Calculated properties

At the r²SCAN + one-dimensional multiphonon theory with HSE06 coupling level, a magnesium dopant on a silicon site adjacent to a beryllium dopant on a silicon site in 4H-SiC [P63mc] (hh configuration (hexagonal Si site + hexagonal Si site), total magnetic moment 2 μB for q = 0 and 1 μB for q = -1, metastable configuration for q = -1) (remark: the spin is unsure; from an extrapolated curve; near or past the s-wave limit, so it only shows fast capture; such values missed their lab check badly, and real capture can be far faster) shows a hole capture cross-section σp at 300 K via direct multiphonon emission, defect charge q = -1 before capture of 3.3e-14 cm². According to PBEsol ΔSCF on r²SCAN+rVV10 geometries, a C atom (bonded to 3 H and In; C-In 2.11 Å) of intact adsorbed InMe3 on AlN(0001), with three F for every four top Al atoms (coverage 1.00 per nm²) (remark: not checked against measurements; the slab has an unscreened polarization field; partly dissociated, with a bond stretched by over 18%; at best metastable, as a reacted form is lower; a bond of the surface opens) has a shift in carbon 1s binding energy from that of carbon bonded to 3 H and In in trimethylindium vapour of 1.28 eV. According to RPBE at r²SCAN's lattice, B on Si's site next to interstitial O in zinc-blende SiGe [F-43m] (an ordered alloy, charge -1, C1 but nearly Cs symmetry) (remark: the structure may be metastable in r2SCAN) has a length of the O–Si bond at the defect center in a supercell of 64 lattice sites with single-k-point sampling of 1.623 Å and an average B–Ge bond length (4 bonds of the defect B, 64-site supercell, single k-point) of 2.130 Å. At the HSE06 level, an interstitial titanium atom in rhombohedral Bi2Se3 [R-3m] (remark: a lower state may be missing; spin-orbit coupling matters here, and is left out; less sure for a partly filled d or f shell; this method missed its lab check) shows a trap level Et − Ev (3+/2+) of 0.80 eV and a trap depth Ec − Et (3+/2+) of 0.04 eV. At the ωB97M-V/SMD//B3LYP-D4 level, the first transition state for wet F⁻ etching of the Si-N bond in Si(NH2)2(OH)-NHSiH3, a cluster model of Si3N4, in water (4 further explicit waters, etchant at 1 mol/L, associative path; at this point: Si-F forms) shows a WBI of the Si–N bond to the leaving group of 0.75, an IAO-derived charge of the silicon center of 1.79 e, an IAO partial charge of the leaving nitrogen atom of -1.19 e and a WBI(Si–F, forming) of 0.14. According to r²SCAN molecular dynamics, the recoil ejection of SiBr from the surface of initially bare Si(100), with buckled dimers (p(2×2)), then modified (added Br: 3.4 per nm²) (kick along the outward normal to the group SiBr as a whole, which has 3 Si-Si bonds to the surface and whose Si lies 2.08 Å below the highest atom, 1.18 nm² cell at 0 K, one trajectory after a recoil of 17.28 eV) has a largest displacement of any substrate atom when the SiBr fragment breaks free of the surface of 0.56 Å. According to RPBE//rev-vdW-DF2, the reaction Hf(CpH)(NH2)* → Hf(CpH)* + NH2* on Hf/N-terminated HfN(100) has a reaction barrier measured from the adsorbed reactant of 1.20 eV. At the binary-encounter-Bethe (BEB) theory on G0W0 levels//ωB97X-D3(BJ) level, gaseous OsO3F2 (name: difluorotrioxoosmium) (remark: not checked against measurements) shows a total electron impact ionisation cross-section at 15 eV of 0.218 Å², a total electron impact ionisation cross-section at 20 eV of 1.85 Å², a total electron impact ionisation cross-section at 30 eV of 5.18 Å², a total electron impact ionisation cross-section at 50 eV of 8.73 Å², a total electron impact ionisation cross-section at 70 eV of 10.1 Å² and a total electron impact ionisation cross-section at 100 eV of 10.7 Å². According to PBE0-D3(BJ)/SMD//B3LYP-D4 with no outer waters, the aqueous conversion of [AsO3(H3SiO4)]²⁻ (tetrahedral, singlet, ligand bound by 1 O, protonated at O ×3) to [AsO2(H2SiO4)(OH)]²⁻ (tetrahedral, singlet, ligand bound by 1 O, protonated at O ×2) (balanced by liquid water; ligand, in any protonation state: silicate) (remark: not checked against measurements) has a standard-state Gibbs free energy change (25 °C) of -1.5 kJ mol⁻¹. According to DD-PBE0 on HSE06 geometries, a niobium dopant on a tin site adjacent to a gallium dopant on a tin site in tetragonal rutile SnO2 (charge +1, spin 1/2, about Cs symmetry, nucleus: Sn with 6 O at 2.05 to 2.09 Å, 4.72 Å from the atom with the most spin, mean of 2 alike) (remark: the isotropic part lacks core polarization) has a ¹¹⁹Sn isotropic hyperfine parameter of 19.3 MHz and a ¹¹⁹Sn dipolar hyperfine coupling T (A∥ = a_iso + 2T) of -1.11 MHz. At the LDA on PBEsol geometries level, randomly distributed substitutional Ti on Al sites in TiAl2 [Cmmm] (6.2 per 100 lattice sites, i.e. 9% of the Al sublattice, ferromagnetic initialization) (remark: relaxed without spin) shows an average magnitude of the atomic magnetic moments of 0.00 μ_B and a maximum absolute atomic magnetic moment of 0.01 μ_B. According to HSE06 on r²SCAN geometries, an In atom (bonded to 5 O; 3.60 Å from the defect) at interstitial H (charge +1; as a hydroxyl; nearest metals In at 2.5 Å, Zn at 2.5 Å, In at 2.6 Å, In at 2.8 Å and In at 3.0 Å) in amorphous In-Ga-Zn-O (In:Ga:Zn = 4:1:1) (remark: such values missed their lab check, which had only other elements; a learned potential made the glass; the sign means little, as η is near 1) has a ¹¹⁵In quadrupole coupling C_Q (eQV_zz/h) of 203 MHz. According to r²SCAN with semicore states, an O atom (bonded to 2 In and 1 Zn at 1.94 to 2.17 Å) in amorphous In-Ga-Zn-O (In:Ga:Zn = 2:1:1) (pristine, quenched model 8) (remark: such values missed their lab check; a learned potential made the glass) has a ¹⁷O quadrupolar coupling constant C_Q of 4.49 MHz. At the CCSD(T)//ωB97X-D3(BJ) level, the gas-phase protolysis ZrHCl3 + H2 → ZrH2Cl2 + HCl (remark: the same calculation in ωB97M-V missed its lab check on transition metals' reaction enthalpies) shows a ΔHr(T = 298 K) of 203.7 kJ mol⁻¹. According to HSE06, an oxygen vacancy adjacent to a magnesium dopant on a zirconium site in monoclinic ZrO2 [P21/c] (charge +1, spin 1/2, on the O site with 3 Zr at a mean 2.09 Å, about C1 symmetry, nucleus: Zr with 7 O at 2.05 to 2.31 Å, 2.31 Å from the atom with the most spin) (remark: this charge is never the stable one; the isotropic part is numerically unsure by about 3 MHz; the isotropic part lacks core polarization) has an a_iso(⁹¹Zr) of 8.68 MHz. At the DD-r²SCAN + one-dimensional multiphonon theory with HSE06 coupling level, Mg on Si's site next to a vacancy of O in α-quartz SiO2 [P3221] (net spin 0 μB at charge +2 and 1 μB at charge +1, in a metastable form at charge +1) (remark: it has rearranged away from the named sites; a lower electronic state was found; an unsure charge correction; one vibration describes it poorly; from an extrapolated curve; other routes probably dominate; such values missed their lab check badly, and real capture can be far faster) shows a direct multiphonon electron capture cross-section at 300 K, charge state +2 of 2.8e-16 cm².